Computed values

We ran HSE06 on r2SCAN+rVV10 geometries on an isolated slab with 2 metal-atom layers built from bulk P42/nmc HfO2 in the (001) orientation (reference cell for hkl: 3.6 × 3.6 × 5.2 Å, adsorbate loading per face: 2 H2O per 25 Å²) (remark: the same calculation in r2SCAN+rVV10 missed its lab check; the film left that phase as it relaxed, and what it became depends on the search; the bare film was held to its symmetry) and found that its integral adsorption energy per H2O, starting from the uncovered film (negative for exothermic uptake) is -1.029 eV. When an isolated slab with 8 metal-atom layers built from bulk P42/nmc Hf0.5Zr0.5O2 in the (112) orientation (indexing cell 3.6 × 3.6 × 5.2 Å, alternate-plane Hf/Zr order, substitution per face: 1 × (2 Cl for one O) per 37 Å²) is calculated with r2SCAN+rVV10 (remark: not checked against measurements; the film left that phase as it relaxed, and what it became depends on the search; rough, as the bare film leaves this phase), the E(products) − E(reactants) per O replaced by 2 Cl when the clean slab reacts with HCl and liberates H2O is -2.812 eV. We ran r2SCAN on r2SCAN+rVV10 geometries on a free-standing (001) film of 4 cation layers cut from polar orthorhombic (Pca21) ZrO2 (polar axis c, with 1 × (F⁻ added on the positive face and O replaced by F on the negative face) per 27 Å² cell) (remark: not checked against measurements; rough, as the bare film leaves this phase) and found that its energy change relative to the clean slab per surface charge pair added, with HF uptake and H2O release (negative if favourable) is -1.570 eV.